| Compound | System | Theory | Remark | Orders of magnitude in uptake-rate ratio, TiN(100) over Si$_{3}$N$_{4}$, at 150 °C | Orders of magnitude in uptake-rate ratio, TiN(100) over Si$_{3}$N$_{4}$, at 250 °C | Orders of magnitude in uptake-rate ratio, TiN(100) over Si$_{3}$N$_{4}$, at 350 °C |
|---|---|---|---|---|---|---|
| bare TiN(100) versus amorphous Si3N4 with 4.3 NH2 and 4.3 NH per nm² | initial uptake of RuO4 after the inhibitor CF3COOH (100 Pa; a layer with a one-molecule gap in each cell wherever it stays), precursor at 10 Pa | transition-state theory on rev-vdW-DF2//r2SCAN+rVV10 (no better than guessing on published processes) | this method missed its lab check on sticking probabilities; first steps on ideal surfaces, not a film's selectivity; one patch of a glass that a learned potential made; the slab has a lower form; this approach missed its lab check on selectivity; uptake on Si3N4 is rough; uptake on TiN(100) is rough | 54.6 | 44.8 | 38.1 |